[DFT (r2SCAN)] Tm₃Mg₂Al(123̄2) surface [P3̄m1, No. 164]: vacuum work function = 3.4 eV
[RPBE] Hf2GeSb3 [P-4m2], (001) surface (remark: on (001), nearest to Sb): E_a(O₂(g) dissociative adsorption, RPBE) = 0.02 eV
[DFT (r2SCAN)] Ta₅Mo [P4/mmm, No. 123]: formation enthalpy = -0.1 eV/atom
[r²SCAN, against HSE06's band edges] BaGeN₂ [Pbca, No. 61], Ga_Ge: distance of the deepest charge transition level from the closer band edge = 0.46 eV, acceptor level above the VBM = 0.46 eV, defect capture barrier E_b (classical) = 4.42 eV, peak position of the acceptor luminescence band = 2.87 eV
[DFT (r2SCAN)] In24V7SbO56 [Fmm2]: net magnetization = 0.0 μB per atom
[DFT (r2SCAN)] B20 RhSn(100) surface (remark: on (100), O next to Sn, H to Rh): ΔE‡_diss from H₂O(g) (r²SCAN) = 0.58 eV, dissociation barrier of adsorbed H₂O (r2SCAN) = 0.91 eV, TS energy for H₂O bond scission calculated with the r2SCAN meta-GGA = 0.58 eV, energy of dissociatively adsorbed H₂O with adjacent fragments, using the r²SCAN functional = 0.09 eV
[rev-vdW-DF2] MoTe₂ [P6̄m2, No. 187]: net magnetization = 0.0 μB per atom
[DFT (r2SCAN)] Sc₄SbS₃ [P6₃/mmc, No. 194], neutral v_S, sulfur-rich environment: formation energy E_f = 4.3 eV
[hybrid DFT (HSE06)] monoclinic SrCrO₄: theoretical E_g^dir = 4.31 eV
[DFT (r2SCAN)] Sc₃ZrSi₈ [Pmm2, No. 25]: net magnetization = 0.0 μB per atom
[r²SCAN+rVV10, against HSE06's band edges] HgCdTeS [R3m, No. 160], Hᵢ: formation energy of H_i⁺ at the VBM = 0.95 eV
[DFT (r2SCAN)] ScAlO3 perovskite [Pnma], (121) surface: surface energy = 1.7 J/m^2
[hybrid DFT (HSE06)] CdTe: formation enthalpy = -0.6 eV/atom [experiment: formation enthalpy -103 kJ/mol (298 K)]
[DFT (r2SCAN)] MnAl6 [Cmcm]: V/N = 15 Å³/atom
[DFT (r2SCAN)] PrPt₃Cu₂(213̄1) surface [P6/mmm, No. 191]: vacuum work function = 4.3 eV
[DFT (r2SCAN)] PtTh₄Te₄ [P4/mcc, No. 124]: ρ = 9.06 g cm⁻³, ΔE vs. competing phases = 188 meV per atom, cohesive energy E_c = 5.46 eV/atom, total density of states (TDOS) at E_F = 0.73 per eV per atom